First-principles data

Calculations on the CTB on (112) in W (Im3̄m, cubic) (2% biaxial compressive strain in the plane) with RPBE on r2SCAN geometries (remark: not checked against measurements) yield a planar fault energy of 635 mJ/m².
With ωB97M-V//r2SCAN+rVV10, we obtain for MgCp2 adsorbed on Si0.5Ge0.5(100)-(2×1), with one H on each dimer atom (non-dissociative adsorption, θ = 0.82 nm⁻²) (remark: not checked against measurements; one random arrangement of the alloy) a binding energy to the surface (negative if bound) of -0.62 eV.
With r2SCAN-D4//ωB97X-D3(BJ), we obtain for gaseous WOCl (name: chlorooxotungsten) (remark: not checked against measurements; a ground state's spin is unsure) an adiabatic electron affinity (AEA) of 1.50 eV and a vertical detachment energy of the anion of 1.62 eV.
With r2SCAN meta-GGA, we obtain for Sc₂Ir (Fd3̄m, cubic) (r²SCAN geometry) a resistivity–mean free path product, constant-λ approximation of 29.6 ×10⁻¹⁶ Ω m².
With scalar-relativistic r2SCAN, we obtain for a pair of neutral Cr and Pb atoms in vacuum (Pb → Cr (at rest), vs. E_lab, classical scattering on the repulsive part of V(r), lowest state found) (remark: not checked against measurements) a nuclear stopping cross-section S_n(E) at E = 498 eV of 789 eV Å², a nuclear stopping cross-section S_n(E) at E = 1495 eV of 1450 eV Å², a nuclear stopping cross-section S_n(E) at E = 4985 eV of 2630 eV Å² and a nuclear stopping cross-section S_n(E) at E = 14955 eV of 4290 eV Å².
Calculations on the reaction Rh(C2H4)2(acac)* → Rh(C2H4)(acac)* + C2H4* on Rh(211) (acac: acetylacetonate) with harmonic transition-state theory on optB88-vdW//rev-vdW-DF2 (remark: the same calculation in rev-vdW-DF2 missed its lab check on barriers; DFT didn't follow the whole path) yield a lg(k_fwd/s⁻¹) at 200 °C of 10.8, a lg(k_fwd/s⁻¹) at 300 °C of 11.4, a lg(k_fwd/s⁻¹) at 400 °C of 11.7, a log10 k_b (s⁻¹ per site, unit coverages) at 300 °C of -2.4 and a log10 of the reactive sticking probability at 300 °C of 0.0.
With PBE0-D3(BJ), we obtain for the gas-phase reaction Mo(NtBu)2H(NMe2) → Mo(NtBu)2 + HNMe2 an absolute value of the TS imaginary frequency of 1160 cm^-1, a length of the Mo-H bond being cleaved at the first-order saddle point of 1.808 Å, a length of the Mo-N bond being cleaved at the first-order saddle point of 2.068 Å and a d(N-H) of the forming bond in the transition state of 1.323 Å.
With HSE06 ΔSCF on r2SCAN geometries, we obtain for an In atom (neighbours O at 2.08, 2.08, 2.12 and 2.14 Å; H at 1.82 Å; nearest metal Zn at 3.28 Å; 1.82 Å from the defect) at an O vacancy holding one H (charge +1; as H on metal; the missing O was bonded to 3 In; nearest metals In at 2.1 Å, In at 2.1 Å, In at 2.1 Å, Ga at 3.5 Å and In at 3.8 Å) in amorphous In-Ga-Zn oxide (In:Ga:Zn = 3:1:1) (remark: not checked against measurements; a learned potential made the glass; without the cell's charged background, about 0.2 eV higher per unit of positive charge) an In 3d BE shift vs. mean In BE of the defect-free film of 0.30 eV.
With rev-vdW-DF2//r2SCAN+rVV10, we obtain for clean amorphous InGaZnO₄ with adsorbed SiH₃(NiPr₂) (non-dissociative adsorption, θ = 0.86 nm⁻²) (remark: not checked against measurements; partly dissociated, with a bond stretched by over 18%; one small patch, and a learned potential made the glass; at best metastable, as a reacted form is lower in r2SCAN+rVV10; a bond of the surface opens) a binding energy to the surface (negative if bound) of -1.39 eV.
Calculations on substitutional Zn on the Si site in sinoite (Si₂N₂O) (most stable geometry for each charge state) with HSE06 hybrid DFT (remark: the supercell may bias an open shell's anisotropy; not checked against measurements) yield a thermodynamic transition level ε(-1/-2) relative to the valence band maximum at a hydrostatic volumetric strain of -1.5% of 1.945 eV, a thermodynamic transition level ε(-1/-2) relative to the valence band maximum at a hydrostatic volumetric strain of +1.5% of 1.866 eV, an ε(-1/-2) − E_VBM at -2% biaxial (001) strain of 2.059 eV, an ε(-1/-2) − E_VBM at +2% biaxial (001) strain of 1.819 eV, a Fermi level above E_V at which the stable charge state changes between -1 and -2, at -1% strain under uniaxial stress along [100] of 1.922 eV and a Fermi level above E_V at which the stable charge state changes between -1 and -2, at +1% strain under uniaxial stress along [100] of 1.884 eV.
Calculations on antisite As on the Al sublattice in zinc blende AlAs (F4̄3m, cubic) (most stable geometry for each charge state) with DD-r2SCAN (remark: not checked against measurements) yield an Ω_rel for q = +2 with E_F at the valence-band maximum of 2.2 Å^3, a relaxation volume for q = +2, E_F at the CBM of -3.6 Å^3, a dΔE_f/dε for (001) in-plane biaxial strain (positive in tension), q = +2, ε_F = 0 at the VBM of -11 meV/% and a formation energy strain slope, uniaxial tension ∥ [110], q = +2, E_F − E_VBM = 0 of -6 meV/%.
With RPBE, we obtain for the Σ21 (111) twist grain boundary in fcc Au (remark: the same calculation in r2SCAN missed its lab check; sensitive to the k-points) a grain boundary energy per unit area of 0.135 J m-2.
With PBE0-D3(BJ)//ωB97X-D3(BJ), we obtain for the gas-phase dissociative electron attachment e⁻ + SiCl2(OSiMe3) → SiCl2 + OSiMe3⁻ (remark: not checked against measurements) an E_th (thermochemical, 0 K) of 1.16 eV.
Calculations on PdBe₅ (F4̄3m, cubic) (r²SCAN geometry) with GGA-PBEsol yield a ballistic-limit conductance per cross-sectional area, current crossing the (001) plane of 0.295 ×10¹⁵ S/m², a ballistic-limit conductance per cross-sectional area, current crossing the (110) plane of 0.285 ×10¹⁵ S/m² and a ballistic-limit conductance per cross-sectional area, current crossing the (111) plane of 0.284 ×10¹⁵ S/m².
With a mean-field microkinetic model on RPBE//rev-vdW-DF2 (worse than guessing on published processes), we obtain for the thermal ALD process for CoSi₂ with Co(CO)₃(NO) as the first precursor and SiH₃N(CH₃)₂ as the second reactant on Si-terminated CoSi₂(111) (doses: 10 Pa for 2 s then 100 Pa for 10 s, with 5 s purges) (remark: this model missed its lab check; the model has no sink for the precursor's carbon, so any that stays limits growth; saturation is unsure, as dense layers rebuild the surface; no growth of CoSi2; that may be false, as this functional puts deposition too far uphill) a net Co growth per cycle at 400 °C of 0.00 atoms/nm² and a net Si growth per cycle at 400 °C of 0.00 atoms/nm².
With HSE06 hybrid DFT, we obtain for nitrogen incorporated in place of oxygen in an amorphous oxide of In, Ga and Zn in the atomic ratio 2:1:2 (O site originally coordinated by two Ga at 1.78 and 1.91 Å and one In at 2.15 Å) (remark: a learned potential made the glass; not checked against measurements, and a related check on crystals missed; a single hole may be bound too weakly; one site in one model) a trap depth E_c − E_t (+/0) of 0.45 eV, a trap depth E_c − E_t (0/-) of 0.36 eV, a trap level E_t − E_v (+/0) of 1.92 eV and a trap level E_t − E_v (0/-) of 2.01 eV.